Simulation summary

The point defect Pb_{Al} in tetragonal ScTiCu4GaAl (P4/mmm) (site fraction 1/4) was studied in DFT-LDA (remark: doubtful: it includes the strain energy of another functional's geometry), where its energy of substitution equals 1.67 eV.

Within HSE06 hybrid DFT, the (110) surface of tetragonal VRh3Ga2 (P4/mmm) (4.0-Å-thick slab) (remark: doubtful: it includes the strain energy of another functional's geometry) is found to have a surface energy of 1.99 J m⁻².

The (11-20) surface of hexagonal NbAuAl (P-6m2) (13.1-Å-thick slab) was studied in DFT-LDA, where its calculated electronic band gap equals 0.00 eV.

A neutral Al-on-Ba antisite in BaAlBO3F2 (P63/m) (48-atom cell) was studied in HSE06 hybrid DFT, where its average outward displacement of the defect's nearest neighbors equals 0.004 Å and its maximum host-atom displacement equals 0.694 Å.

tetragonal Sr2Sc2Bi2S (I4/mmm) was studied in HSE06 hybrid DFT, where its density of electronic states g(E) within roughly 0.2 eV on either side of the Fermi level equals 0.976 states/eV per atom.

A neutral La interstitial in Mg4La2NiAu (Amm2) (32-atom cell, from the pure elements) was studied in r2SCAN meta-GGA, where its defect formation enthalpy ΔHf equals 2.48 eV.

Within DFT (PBEsol), Cr substituting for Fe (site 3 of 4) in Mn3Fe4 (R3m) (6.25% Cr) (remark: not the ground state; doubtful: the cells may be in different spin or electronic states, so their differences needn't come from the stated change) is found to have a density of electronic states g(E) within roughly 0.4 eV on either side of the Fermi level of 1.239 states/eV per atom, a degree of spin polarisation around EF of -3.53 %, a net magnetic moment of the simulation cell (spin only) of 6.937 μB and a maximum site-projected spin moment of 1.978 μB.

Within DFT (PBEsol), the (010) surface of Cu2HgGeSSe3 (Cm) (4.0 Å film) is found to have a conduction band minimum below the vacuum level of 4.50 eV.

The (11-20) surface of trigonal Ta4Al2CN (P-3m1) (4.5-Å-thick slab) was studied in HISS, where its density of electronic states g(E) within roughly 0.2 eV on either side of the Fermi level equals 0.346 states/eV per atom.

The point defect Ni_{Fe} in monoclinic Fe2TiO5 (C2/c) (site fraction 1/8) was studied in N12 (remark: doubtful: it includes the strain energy of another functional's geometry), where its energy of substitution equals 1.21 eV.

monoclinic AsPN2F4 (Cm) was studied in rVV10, where its E_form equals -1.33 eV atom⁻¹.

rhombohedral Rb4MnBr6 (R-3c) was studied in HSE06 hybrid DFT, where its calculated max. energy gap near EF equals 4.419 eV, its calculated ε(lowest unoccupied) − ε(highest occupied) equals 4.419 eV and its maximum site-projected spin moment equals 4.693 μB.

Hf5Nb4C6 (P1) was studied in HSE06 hybrid DFT, where its density of electronic states g(E) within roughly 0.4 eV on either side of the Fermi level equals 0.249 states/eV per atom.

Within DFT-LDA, a free-standing 2D crystal of monoclinic KSnFI2 (P2_1/m) (1L) (remark: doubtful: it includes the strain energy of another functional's geometry) is found to have an E_form of -1.75 eV atom⁻¹.

The point defect Ga_{Ge} in hexagonal Zr5GeSb3 (P6_3/mcm) (site fraction 1/4) was studied in r2SCAN meta-GGA, where its density of electronic states g(E) within roughly 0.4 eV on either side of the Fermi level equals 0.436 states/eV per atom.

Within HSE06 hybrid DFT, the point defect Sr_{Ca} (11-fold site) in monoclinic Ca2AuGe2 (C2/m) (site fraction 1/12) is found to have an energy of substitution of 0.16 eV.